First-principles data

Q: What does PBEsol at r2SCAN's lattice give for the Si–N complex (Si_Hf–N_i) in monoclinic HfO2 (charge state -1, 4-fold coordinated O site, C1 symmetry)?
A: The mean distance from Si to 3 O neighbours (for the defect's Si) is 1.679 Å and the bond length N-O (at the defect) is 1.437 Å.

Q: What does r²SCAN give for Si incorporated on the Al sublattice in alpha-Al2O3 (C3 geometry, q = +1)?
A: The mean distance from Si to 3 O neighbours (for the defect's Si) is 1.767 Å and the net spin moment is 0 μB.